La$_{2}$PdZn (P2$_{1}$/m) was studied in DFT-r2SCAN, where its magnitude of the Zn quadrupole coupling constant equals 12.5 MHz and its highest nuclear quadrupole resonance frequency of zinc equals 3.69 MHz.